Calculated properties

With HSE06 hybrid DFT, we obtain for Li$_{2}$SrPbSb$_{2}$ (P$\bar{3}$m1, no. 164) an onset of strong absorption (10 per μm) of 1.387 eV, a reflectance at 589 nm of 55.28 %, a refractive index at 589 nm of 5.065, an extinction coefficient at 589 nm of 2.920, a refractive index at 193 nm of 1.174 and an extinction coefficient at 193 nm of 2.045. With evGW0@r²SCAN, we obtain for rubidium iodate (Pmn2$_{1}$, no. 31) (keeping the CsIO$_{3}$ lattice) an onset of strong absorption (10 per μm) of 5.322 eV, a reflectance at 589 nm of 9.001 %, a refractive index at 589 nm of 1.857, an extinction coefficient at 589 nm of 0.000, a refractive index at 193 nm of 2.157 and an extinction coefficient at 193 nm of 0.811. With HSE06 hybrid DFT, we obtain for KBaSb (P4/nmm, no. 129) an onset of strong absorption (10 per μm) of 2.269 eV, a reflectance at 589 nm of 26.44 %, a refractive index at 589 nm of 3.077, an extinction coefficient at 589 nm of 0.334, a refractive index at 193 nm of 0.991 and an extinction coefficient at 193 nm of 1.101. With DFT (PBEsol), we obtain for rubidium hexafluorotitanate(IV) (Fm$\bar{3}$m, no. 225) an onset of strong absorption (10 per μm) of 5.329 eV, a reflectance at 589 nm of 5.468 %, a refractive index at 589 nm of 1.610, an extinction coefficient at 589 nm of 0.000 and a refractive index at 193 nm of 1.579. With rSCAN, we obtain for B$_{5}$N$_{3}$P$_{2}$ (Imm2, no. 44) an onset of strong absorption (10 per μm) of 3.971 eV, a reflectance at 589 nm of 21.94 %, a refractive index at 589 nm of 2.762, an extinction coefficient at 589 nm of 0.006, a refractive index at 193 nm of 3.304 and an extinction coefficient at 193 nm of 1.191. Calculations on Rb2NaAlCl6 (Fm-3m) with revTPSS yield an onset of strong absorption (10 per μm) of 6.313 eV, a reflectance at 589 nm of 7.262 %, a refractive index at 589 nm of 1.738, an extinction coefficient at 589 nm of 0.000, a refractive index at 193 nm of 2.095 and an extinction coefficient at 193 nm of 0.169. With HSE06 hybrid DFT, we obtain for Ba$_{2}$AuInO$_{4}$ (P4/mmm, no. 123) (remark: doubtful: the result may have an error that comes from the set-up or the analysis) an onset of strong absorption (10 per μm) of 4.641 eV, a reflectance at 589 nm of 12.45 %, a refractive index at 589 nm of 2.090, a refractive index at 193 nm of 2.103 and an extinction coefficient at 193 nm of 0.711. With DFT (PBEsol), we obtain for NaAgGa$_{2}$O$_{4}$ (R$\bar{3}$m, no. 166) (SL with (m, n) = (1, 1)) an onset of strong absorption (10 per μm) of 2.958 eV, a reflectance at 589 nm of 18.97 %, a refractive index at 589 nm of 2.530, an extinction coefficient at 589 nm of 0.167, a refractive index at 193 nm of 1.617 and an extinction coefficient at 193 nm of 0.545. With r²SCANh, we obtain for Sr$_{3}$Sc$_{2}$O$_{5}$Te (P4/mmm, no. 123) an onset of strong absorption (10 per μm) of 4.546 eV, a reflectance at 589 nm of 14.08 %, a refractive index at 589 nm of 2.201, an extinction coefficient at 589 nm of 0.000, a refractive index at 193 nm of 2.444 and an extinction coefficient at 193 nm of 1.144. With r2SCAN meta-GGA, we obtain for NaAuF$_{2}$ (P6$_{3}$/mmc, no. 194) an onset of strong absorption (10 per μm) of 2.354 eV, a refractive index at 589 nm of 2.428, a refractive index at 193 nm of 1.454 and an extinction coefficient at 193 nm of 0.687. With DD-PBE0, we obtain for RbKO (F$\bar{4}$3m, no. 216) an onset of strong absorption (10 per μm) of 4.756 eV, a reflectance at 589 nm of 6.808 %, a refractive index at 589 nm of 1.706, an extinction coefficient at 589 nm of 0.000, a refractive index at 193 nm of 0.890 and an extinction coefficient at 193 nm of 0.039. With evGW0@r²SCAN, we obtain for Na2CdOTe (P4/mmm) an onset of strong absorption (10 per μm) of 2.220 eV, a reflectance at 589 nm of 22.79 %, a refractive index at 589 nm of 2.753, an extinction coefficient at 589 nm of 0.422, a refractive index at 193 nm of 2.097 and an extinction coefficient at 193 nm of 1.635. With evGW0@r²SCAN, we obtain for sodium iodate (Pmn2$_{1}$, no. 31) an onset of strong absorption (10 per μm) of 4.242 eV, a reflectance at 589 nm of 10.49 %, a refractive index at 589 nm of 1.958, an extinction coefficient at 589 nm of 0.000, a refractive index at 193 nm of 1.972 and an extinction coefficient at 193 nm of 0.933. When NaIO3 (orthorhombic, Pnma) is measured, the refractive index is 1.74 (at 589 nm, greatest principal value). With HSE06 hybrid DFT, we obtain for Sr$_{3}$Lu$_{2}$O$_{5}$Te (P4/mmm, no. 123) (keeping the Sr$_{3}$Sc$_{2}$O$_{5}$Te lattice) an onset of strong absorption (10 per μm) of 4.300 eV, a reflectance at 589 nm of 13.18 %, a refractive index at 589 nm of 2.140, an extinction coefficient at 589 nm of 0.000, a refractive index at 193 nm of 2.473 and an extinction coefficient at 193 nm of 1.283. Calculations on SrMg$_{2}$As$_{2}$ (I4/mmm, no. 139) with SCAN yield an onset of strong absorption (10 per μm) of 2.332 eV, a reflectance at 589 nm of 34.79 %, a refractive index at 589 nm of 3.869, an extinction coefficient at 589 nm of 0.163, a refractive index at 193 nm of 1.090 and an extinction coefficient at 193 nm of 2.168. Calculations on CaMg$_{2}$NBi (P4/mmm, no. 123) (keeping the CaMg$_{2}$NSb lattice) with mTASK yield an onset of strong absorption (10 per μm) of 2.056 eV, a reflectance at 589 nm of 27.50 %, a refractive index at 589 nm of 3.119, an extinction coefficient at 589 nm of 0.492, a refractive index at 193 nm of 1.653 and an extinction coefficient at 193 nm of 2.237.